r2SCAN meta-GGA run on non-crystalline Ga-Zn oxide of metal composition Ga:Zn = 1:1, Ga atom (bonded to 4 O; 3.78 Å from the defect) at an O vacancy holding two H (charge 0; as two H on metals; the missing O was bonded to 2 Ga and 1 Zn; nearest metals Ga at 1.7 Å, Ga at 2.0 Å, Zn at 2.4 Å, Zn at 3.0 Å and Zn at 3.3 Å) (remark: such values missed their lab check; a learned potential made the glass; the sign means little, as η is near 1) finished: gallium-71 quadrupolar coupling C_Q = 12.8 MHz, quadrupolar asymmetry = 0.94
LAK on r2SCAN geometries run on non-crystalline Ga-Zn oxide of metal composition Ga:Zn = 5:1, Ga atom (bonded to 5 O; 3.04 Å from the defect) at an O vacancy holding two H (charge +2; as one H on metal and a hydroxyl; the missing O was bonded to 3 Ga; nearest metals Ga at 1.6 Å, Ga at 2.6 Å, Ga at 3.0 Å, Ga at 3.3 Å and Ga at 3.3 Å) (remark: such values missed their lab check; a learned potential made the glass) finished: gallium-71 quadrupolar coupling C_Q = -15.5 MHz
r2SCAN meta-GGA run on non-crystalline In-Ga oxide of metal composition In:Ga = 1:2, Ga atom (bonded to 6 O; to 4 O without the defect; 3.02 Å from the defect) at an O vacancy holding two H (charge +2; as one H on metal and a hydroxyl; the missing O was bonded to 2 In and 1 Ga; nearest metals Ga at 1.9 Å, In at 2.3 Å, In at 2.4 Å, In at 3.4 Å and Ga at 3.5 Å) (remark: such values missed their lab check; a learned potential made the glass; includes a lasting rearrangement of the glass; the sign means little, as η is near 1) finished: gallium-71 quadrupolar coupling C_Q = -11.0 MHz, quadrupolar asymmetry = 0.94
LAK on r2SCAN geometries run on non-crystalline In-Ga oxide of metal composition In:Ga = 1:5, Ga atom (bonded to 4 O; 2.90 Å from the defect) at interstitial H (charge -1; as H on metal; nearest metals Ga at 1.6 Å, Ga at 2.9 Å, In at 3.4 Å, In at 3.4 Å and Ga at 3.5 Å) (remark: such values missed their lab check; a learned potential made the glass; usually not the lowest form at this charge) finished: gallium-71 quadrupolar coupling C_Q = -16.9 MHz
HSE06 on r2SCAN geometries run on amorphous In-Ga-Zn oxide (In:Ga:Zn = 1:4:1), Ga atom (bonded to 5 O at 1.88 to 2.15 Å), defect-free, quenched sample 7 (remark: such values missed their lab check; a learned potential made the glass; the sign means little, as η is near 1) finished: gallium-71 quadrupolar coupling C_Q = -19.7 MHz
r2SCAN meta-GGA run on non-crystalline Ga-Zn oxide of metal composition Ga:Zn = 2:1, Ga atom (bonded to 4 O at 1.81 to 1.85 Å), undefected host, quenched structure no. 5 (remark: such values missed their lab check; a learned potential made the glass) finished: gallium-71 quadrupolar coupling C_Q = 6.1 MHz, quadrupolar asymmetry = 0.88
HSE06 on r2SCAN geometries run on In-Ga-Zn oxide (amorphous, 2:3:1 metal atomic ratio), Ga atom (bonded to 5 O; to 6 O without the defect; 2.31 Å from the defect) at an O vacancy holding one H (charge -1; as H on metal; the missing O was bonded to 2 In and 2 Ga; nearest metals In at 1.6 Å, In at 2.1 Å, Ga at 2.2 Å, Ga at 2.3 Å and Zn at 3.4 Å) (remark: such values missed their lab check; a learned potential made the glass; metals trap two of the electrons, and in HSE06 such forms are almost never as stable as charge +1) finished: gallium-71 quadrupolar coupling C_Q = 17.7 MHz
HSE06 on r2SCAN geometries run on non-crystalline In-Ga oxide of metal composition In:Ga = 2:1, Ga atom (bonded to 4 O; 3.18 Å from the defect) at interstitial H (charge -1; as H on metal; nearest metals In at 1.9 Å, In at 2.0 Å, In at 2.3 Å, Ga at 3.2 Å and In at 3.3 Å) (remark: such values missed their lab check; a learned potential made the glass; usually not the lowest form at this charge) finished: gallium-71 quadrupolar coupling C_Q = 13.2 MHz